Compound	Space group	System	Functional	Calculated band gap [eV]	experimental value
ordered Ga₀.₇₅Al₀.₂₅As	Amm2, #38	under uniaxial strain of -1.5% in the [001] direction	HSE06@PBE	1.07	Ga0.75Al0.25As (alloy, F-43m): band gap 1.81 eV (film, 300 K, direct, reflectivity)